formula, space group, method, formation energy [eV atom⁻¹], observed
brucite-type H2CdO2, -, PBE+D3(BJ), -1.07, formation enthalpy = -133.26 kcal/mol (298 K)
Bi2SeTe2, Cm, PBE+D3(BJ), -0.21, Bi2SeTe2 (R-3m): formation enthalpy = -112 kJ/mol
Mo2Se3Te, Imm2, r2SCAN+D3(BJ), -0.63, -
In2GaPAs2, Cm, GGA-PBEsol, -0.24, -